First-principles data

α-gallium mononitride, vacancy–B defect pair (Vac_Ga–B_Ga), charge -1, C1 symmetry, local vibrational mode: the 2nd highest of 6 found about its light atoms by HSE06 at r²SCAN's lattice (remark: may lie within the host's longitudinal optical band) → harmonic wavenumber 776 cm-1
gaseous BH3(NCMe), name: (acetonitrile)trihydridoboron by G0W0@ωB97X-D3(BJ)//ωB97X-D3(BJ) → binding energy of occupied level 1 (counted from the highest, with levels of like energy grouped) 10.5 eV, binding energy of occupied level 2 (counted from the highest, with levels of like energy grouped) 13.6 eV, binding energy of occupied level 3 (counted from the highest, with levels of like energy grouped) 14.4 eV, binding energy of occupied level 4 (counted from the highest, with levels of like energy grouped) 17.2 eV, binding energy of occupied level 5 (counted from the highest, with levels of like energy grouped) 18.0 eV, binding energy of occupied level 6 (counted from the highest, with levels of like energy grouped) 19.9 eV
Al2O3 on Ge(001), Ge atom (bonded to 1 N at 1.92 Å and 3 Ge at 2.47 to 2.58 Å; bonded to the added N; 1.8 Å into the Ge from the interface) at a Ge dangling bond (backed by three Ge) with N in place of the Ge (charge -1; spin moment 1 μB; 1.2 Å into the Ge from the interface) in a stack by HSE06 ΔSCF (remark: atoms' shifts narrowly missed their lab check; one small model of the interface; the mean of any spin-split line) → core-level Ge 2p binding-energy shift (relative to the same atom without the defect) -0.05 eV
O2 interstitial in amorphous In-Ga oxide with a cation ratio of In:Ga = 1:5, mean over sites beside voids by r²SCAN (remark: a learned potential made the glass; not checked against measurements, and a related check on crystals missed) → transition level below conduction band (0/-2) 0.67 eV, transition level below conduction band (0/-1) 0.83 eV, transition level below conduction band (-1/-2) 0.52 eV
amorphous SiO2 with 4.1 OH groups/nm², N atom (in C6H16N2Zr; bonded to 2 C and Zr; one of 2 alike) of the adsorbed product of the step O-H* + O-Zr(NEtMe)3* → (O)2Zr(NEtMe)2* + HNEtMe (earlier: Zr(NEtMe)4 binds at O-H and loses NEtMe as HNEtMe), coverage 0.69 per nm² by r²SCAN on r²SCAN+rVV10 geometries (remark: one small patch, and a learned potential made the glass; the surface is metastable, as it has a lower form; the product may have lower forms) → Bader charge of N (ground state) -1.28 e, Bader charge of N (with the core hole, counting its charge) -1.20 e, adsorbate's gain of Bader electrons with the core hole (which overstates the charge transfer) 0.15, range of the initial-state N 1s shifts over the like atoms (highest less lowest) 0.16 eV
bare Mo(110), band of the symmetric Mo-C stretch of CH bonded to two C and Mo (one mode per cell) at the reacting site after the step aniline → NHPh* + H* (aniline dissociates at a bond to H), 1.1 nm² cell by r²SCAN+rVV10 (remark: such values missed their lab check in r2SCAN+rVV10; the product may have lower forms) → harmonic wavenumber 347 cm-1, harmonic wavenumber with D in place of H 338 cm-1
IrAl (space group Pm-3m), Zr migration by the vacancy mechanism, on Al's site, paired with a vacancy of Al by RPBE on r²SCAN geometries (remark: the same calculation in r2SCAN missed its lab check) → activation energy of diffusion at a fixed vacancy concentration 2.76 eV
Pt(CH2CCH2)(a) → Pt(a) + CH2CCH2(a) on the (111) face of platinum by harmonic transition-state theory on r²SCAN+rVV10//rev-vdW-DF2 (remark: the same calculation in rev-vdW-DF2 missed its lab check on barriers; the saddle has no imaginary mode on a rigid slab) → log10 of the forward rate constant in s⁻¹ (200 °C) 6.1, log10 of the forward rate constant in s⁻¹ (300 °C) 7.3, log10 of the forward rate constant in s⁻¹ (400 °C) 8.1, log10 of the backward rate constant in s⁻¹ (300 °C, per site at unit coverages) 8.6
gaseous Sn(NH2)2, name: diamidotin by binary-encounter-Bethe (BEB) theory on G0W0 levels//ωB97X-D3(BJ) (remark: not checked against measurements) → electron energy at the peak of the ionization cross section 64 eV
hafnium zirconate (space group No. 7), Rh at the Hf position (Rh_Hf), polar orthorhombic phase, Hf and Zr in alternate (001) planes, charge -2, spin 1/2, about C1 symmetry, nucleus: O with 2 Zr at 2.14 to 2.22 Å, 1 Rh at 2.15 Å and 1 Hf at 2.22 Å, 2.15 Å from the atom with the most spin by HSE06 → principal ¹⁷O hyperfine value (smallest in size) -7.61 MHz, principal ¹⁷O hyperfine value (middle in size) -7.81 MHz, principal ¹⁷O hyperfine value (largest in size) -11.6 MHz, core-polarization part of the isotropic ¹⁷O hyperfine coupling 0.29 MHz
wurtzite zinc monoxide (space group No. 186), vacancy–S defect pair (Vac_O–S_O), charge +1, spin 1/2, about Cs symmetry, nucleus: Zn with 3 O at 1.91 to 1.94 Å, 3.51 Å from the atom with the most spin by HSE06 (remark: this charge is never the stable one; the isotropic part lacks core polarization) → isotropic ⁶⁷Zn hyperfine coupling a 13.8 MHz, axial ⁶⁷Zn hyperfine coupling b (A∥ = a + 2b) 2.42 MHz
interstitial O near the interfaces of Hf0.5Zr0.5O2 over SiO2 on Si(001), 0.3 Å into the amorphous Hf0.5Zr0.5O2 from interface 2, the first interface of SiO2 with Hf0.5Zr0.5O2, bonded to 1 Hf + 1 O + 1 Zr at charge 0, bonded to 1 Si + 1 Zr at charge -2 by r²SCAN (remark: one site in one model; one charge is only metastable; the defect moves or rebonds away from this site; the same calculation in HSE06 missed its lab check) → transition level above valence band of Si (0/-2) -1.27 eV
amorphous HfO2/monolayer WS2 stack, Hf atom (bonded to 1 F at 1.91 Å and 6 O at 2.00 to 2.70 Å; bonded to the added F; 3.2 Å into the amorphous HfO2 from the interface) at an O dangling bond (backed by one Hf) with F in place of the O (charge 0; 1.5 Å into the amorphous HfO2 from the interface) in a stack by PBEsol ΔSCF on HSE06+D3(BJ) geometries (remark: atoms' shifts narrowly missed their lab check; one small model of the interface; the frozen core made Hf's shifts 21% too large in test molecules) → core-level Hf 4f binding-energy shift (relative to the mean line inside the amorphous HfO2 without the defect) 0.27 eV, initial-state part of the Hf 4f shift (relative to the mean line inside the amorphous HfO2 without the defect) 0.11 eV, final-state (screening) part of the Hf 4f shift (relative to the mean line inside the amorphous HfO2 without the defect) 0.16 eV
CH3CHCH2(a) → CH3CCH2(a) + H(a) on the Al-terminated (10-11) face of Ni2Al3 by r²SCAN+rVV10//rev-vdW-DF2 (remark: not checked against measurements) → reaction energy (each species adsorbed separately) 0.35 eV
Si(100)-(2×1), with one I on each dimer atom, etch step (*Si)2(*SiI)SiI + F(g) → (*Si)2SiIF + *SiI• (F• breaking the Si-Si dimer bond), 1.18 nm² cell by rev-vdW-DF2//r²SCAN+rVV10 (remark: not checked against measurements; includes the strain of a crowded layer) → reaction energy (from the separated reactants to the product) -3.38 eV
one Cl atom on free-standing monolayer 1H-MoS2 with O in place of one S of the upper face, where it lands from above by RPBE-D3(0) on r²SCAN+rVV10 geometries → net spin moment 1 μB